CeOs₂B₂C (I4/mmm), (112) surface
functional: r²SCAN
E_surf: 1.7 J/m²

Ba2InS3Cl (Cmc21)
functional: r²SCAN
crystal density: 3.92 g/cc
E_compound − E_competing phases: 60 meV per atom
cohesive energy: 4.32 eV per atom

CuScSiSe4 (I-4)
functional: HSE06
calculated band gap: 2.3 eV

EuMg2Pd (Cmcm)
functional: GGA-PBE
K0: 43 GPa

tin iridium sulfide (SnIr₂S₃) (P2₁)
functional: r2SCAN+rVV10
cell volume per atom: 17 Å³ per atom

sodium calcium ruthenium oxide (NaCa₃RuO₆) (R-3c)
functional: r2SCAN with spin-orbit coupling in second variation
orbital magnetic moment of the most magnetic atom (r2SCAN): -0.018 μ_B

lithium copper oxide (LiCuO₂) (Cmcm)
functional: r2SCAN+rVV10
net magnetic moment μ: 0.0 μB per atom

CrF2 (Immm)
functional: r2SCAN+U
remark: the magnetic order is undecided
site magnetic moment (max.): 3.13 μ_B
magnetization: 0.00 T
energy of the lowest non-ferromagnetic order relative to the ferromagnetic state: 0.0 meV per magnetic atom
measured: CrF2 (P21/c): ordered moment = 3.96 μB (for Cr, 4.2 K)

UZr2TaN4 (P3m1)
functional: r²SCAN
ΔEf: -1.6 eV per atom

α-UB₂C
functional: r²SCAN
crystal density: 10.20 g/cc
E_compound − E_competing phases: -6 meV per atom
cohesive energy: 6.86 eV per atom
N(EF): 0.43 per eV per atom

Cs₂Pt₃Te₂O₁₂ (C2/m)
functional: r²SCAN
cell volume per atom: 20 Å³ per atom

lutetium oxychloride (R-3m)
functional: HSE06
calculated band gap: 6.1 eV

chromium titanium oxide (CrTi₃O₈) (Cmmm)
functional: r²SCAN
ΔEf: -3.0 eV per atom

potassium nickel oxide (K₇Ni₂O₈) (P1)
functional: r²SCAN
remark: the magnetic order is undecided
net magnetic moment μ: 0.0 μB per atom

cadmium disulfate (P2₁)
functional: r²SCAN
cell volume per atom: 15 Å³ per atom

scandium uranium oxide (ScUO₄) (C2/c)
functional: r²SCAN
site magnetic moment (max.): 0.89 μ_B
magnetization: 0.16 T
energy of the lowest non-ferromagnetic order relative to the ferromagnetic state: 2 meV per magnetic atom